First-principles data

a-InGaZnO4 (cooling rate 270 K/ps), nearest metal to an H on metal at an O vacancy holding one H (charge -1; with two electrons trapped on metals) by r²SCAN ΔSCF (remark: not checked against measurements; a learned potential made the glass; without the cell's charged background, about 0.2 eV higher per unit of positive charge; most sites may ionize in a larger cell; some sites aren't minima in HSE06; some sites include a lasting rearrangement of the glass; most sites are probably less stable than at charge +1) => core-level Ga 2p binding-energy shift (relative to its element's mean in the defect-free film, mean over 13 sites where that is Ga) -0.14 eV, core-level Ga 2p binding-energy shift (relative to its element's mean in the defect-free film, lowest of 13 sites where that is Ga) -0.75 eV, core-level Ga 2p binding-energy shift (relative to its element's mean in the defect-free film, highest of 13 sites where that is Ga) 0.11 eV, core-level Ga 2p binding-energy shift (relative to its element's mean in the defect-free film, mean over the 9 sites where it's bonded to 3 O and 1 H) -0.18 eV, core-level Ga 2p binding-energy shift (relative to its element's mean in the defect-free film, mean over the 3 sites where it's bonded to 4 O and 1 H) -0.05 eV